Computed values

Q: What does BEEF-vdW give for Ru2Pt2CuAgAl12 (I4mm) (remark: doubtful: it includes the strain energy of another functional's geometry)?
A: The formation energy referenced to the P4mm phases of RuPtCuAl6 and RuPtAgAl6 is -1.858 meV per atom.